{"compound": "single Cu adatom on one layer of pseudomorphic Ni on Ru(0001)", "method": "GGA-PBEsol", "remark": "not checked against measurements; the added element's arrangement is assumed", "E_d (hopping, easiest direction) [eV]": 0.073, "E_a (exchange mechanism, adatom with surface atom) [eV]": 0.623}
{"compound": "amorphous In-Ga mixed oxide with a molar In-to-Ga ratio of 1:5", "system": "Ga atom (neighbours O at 1.85, 1.88, 1.92 and 2.00 Å; nearest metal Ga at 3.18 Å; 1.77 Å from the defect) at an O vacancy (charge +1; the missing O was bonded to 1 In and 2 Ga; nearest metals Ga at 1.8 Å, In at 2.0 Å, Ga at 2.5 Å, Ga at 3.4 Å and Ga at 3.5 Å)", "method": "HSE06 on r2SCAN geometries", "remark": "a learned potential made the glass", "local s spin magnetization inside the PAW sphere [electrons]": 0.024, "α minus β p-electron population in the atom's PAW sphere [electrons]": 0.018, "local d spin magnetization in the PAW sphere [electrons]": 0.005}
{"compound": "bare Mo(110)", "system": "surface Mo atom (bonded to 10 Mo, and to 2 Cl and Mo of the adsorbate; 0.1 Å above the adsorbate-free surface's top heavy atom) beside the adsorbed product of the step MoOCl4 → MoOCl3* + Cl*, coverage 0.89 per nm²", "method": "RPBE ΔSCF on r2SCAN+rVV10 geometries", "remark": "its lab check passed, but had no case like this; the product may have lower forms", "Mo 3d5/2 BE (vs. E_F, one-point calibration to experiment) [eV]": 227.84, "Mo 3d5/2 core-level shift with respect to the substrate line [eV]": -0.05}
{"compound": "polar Pca2₁ HfO2 containing Sc on 6.25% of cation sites together with compensating O-site vacancies on 1.56% of O sites", "system": "(111) film, in-plane biaxial strain +3%, a single quasi-random Hf30Sc2O63 configuration", "method": "r2SCAN+rVV10", "average volume per cation [Å^3]": 34.25, "mean polar off-site displacement of the anion sublattice from fluorite [Å]": 0.227, "σ_in-plane, mean (+ tensile, − compressive) [GPa]": 8.6}